First-principles data

r²SCAN run on Ba3Zn2Pb2Ge2 (Cm, No. 8), in the unit cell of Ba3Zn2Sn2Pb2 finished: density of states within about 0.2 eV of the Fermi energy = 0.176 states/eV per atom
PBEsol run on La7YO12 (Pm, No. 6), P = 12 GPa finished: strong-absorption edge at α = 10 × 10⁴ cm⁻¹ = 3.992 eV, R at 589 nm = 17.53 %, index of refraction at 589 nm = 2.441, optical constant k at λ = 589 nm = 0.000, index of refraction at 193 nm = 2.561, optical constant k at λ = 193 nm = 1.203
PET-OMAD-S (machine-learned potential) run on Zr4Pd4In2BiSb (I-4, No. 82) finished: cell volume per atom = 21.2 Å3/atom
PBEsol run on ZrPoTe (P63mc) finished: theoretical electronic band gap = 0.00 eV
PBEsol run on AgInGa5 (P4/mmm, No. 123), under biaxial strain of +2.4% in the (110) plane, other dimensions fixed (remark: doubtful) finished: elastic strain energy = 6.170 meV atom⁻¹
r²SCAN run on NaCuBrI (P3m1, No. 156), in the unit cell of AgCuBrI finished: frequency of the lowest Γ-point optical mode (negative values denote imaginary frequencies) = 22.35 cm-1
mBEEF run on LuFeSi (P4/nmm, No. 129) (remark: doubtful: a missing or small moment may come from starting with too little spin, or none) finished: E − E(Pnma) = -77.32 meV atom⁻¹
r²SCAN run on Au5Al (P4/mmm, No. 123), -0.8% (001) biaxial strain finished: cell volume per atom = 17.1 Å3/atom
mBEEF run on IrNTe (P2_1/c, No. 14) finished: hole eff. mass (directional harmonic avg.) = 0.674 m₀
HSE06 run on InAl2NP2 (P3m1) finished: density of states within about 0.4 eV of the Fermi energy = 0.035 states/eV per atom
r²SCAN run on Al7P2AsSb4 (R3m, No. 160) finished: calculated density = 3.733 g/cc, average nearest-neighbor distance ⟨dNN⟩ = 2.499 angstrom, unit cell dimension a = 4.176 angstrom, lattice parameter c = 71.84 angstrom, average distance from the Al site to its 4 nearest neighbors = 2.563 angstrom
PET-MAD-S 1.6 (machine-learned potential) run on NbV2Sn (Ama2, No. 40) finished: incompressibility = 147 GPa
PET-OMat-S (machine-learned potential) run on CsRbCdFeH6 (P3m1, No. 156) finished: incompressibility = 21 GPa
PBEsol run on Ti3As (Pm-3n, No. 223) finished: ΔEf = -0.56 eV per atom
PBEsol run on ordered In0.8Ga0.2Sb (R-3m, No. 166) finished: ΔEf = 0.01 eV per atom
PBEsol run on MoMnIrGe (F-43m, No. 216), uniaxial [001] strain of +2%, laterally clamped (remark: doubtful) finished: net magnetization = 0.53 μB per atom
AM05 run on CaMn2O5 (Pmmn, No. 59), +2% axial strain in the [001] direction finished: largest atomic spin magnetic moment = 2.416 μ_B
HSE06 run on ordered Pb2SnS1.5Se1.5 (Cm, No. 8), -0.5% (100) biaxial strain finished: distance from Se to its farthest first-shell neighbor = 3.223 angstrom, (100) out-of-plane strain = 0.455 %
HSE06+D3 run on Ga4TeSe3 (Pm) finished: cell volume per atom = 26.6 Å3/atom
SevenNet-0 (machine-learned potential) run on VZn3 (P6_3/mmc, No. 194) finished: ΔEf = 0.00 eV per atom
WC run on In4Ga2N3As3 (P3m1, No. 156) finished: density of states within about 0.4 eV of the Fermi energy = 0.144 states/eV per atom
PBEsol run on BaCu2Ga5 (Immm, No. 71) finished: ΔEf = -0.31 eV per atom
r2SCAN+rVV10 run on Sn2SSe3 (Pmm2) finished: density of states within about 0.4 eV of the Fermi energy = 0.197 states/eV per atom
r²SCAN run on CoNi3In2 (Cm) finished: density of states within about 0.4 eV of the Fermi energy = 0.778 states/eV per atom, spin polarisation of the electronic states near the Fermi level = -33.77 %, largest atomic spin magnetic moment = 1.650 μ_B